Computed values

* Si3Ge (P-4m2) with Mg on 2.08% of the Si sites (7.5×10²⁰ cm⁻³), ordered alloy, periodic array of neutral dopants, site beside 2 Si and 2 Ge, at the undoped r2SCAN lattice, site symmetry mm2, no spin-orbit coupling: r2SCAN (remark: not checked against measurements; its carriers are neither clearly free nor bound) conduction-band shift ΔE<sub>c</sub> relative to the undoped crystal, aligned at the host cores 0.069 eV, CBM spectral weight 92 %, fraction of the conduction band edge state on magnesium 0.6 %
* N-doped 2H-MoTe<sub>2</sub> (P63/mmc) with 2.08% of Te sites substituted (5.4×10²⁰ cm⁻³), periodically doped bulk layered solid, neutral dopants, cell held at the pristine r2SCAN+rVV10 size and shape, no spin-orbit interaction: LAK on r2SCAN+rVV10 geometries (remark: not checked against measurements; its carriers are neither clearly free nor bound) conduction-band shift ΔE<sub>c</sub> relative to the undoped crystal, aligned at the host cores 0.066 eV, CBM spectral weight 85 %, fraction of the conduction band edge state on nitrogen 0.1 %, minority-spin CBM minus majority-spin CBM 0.032 eV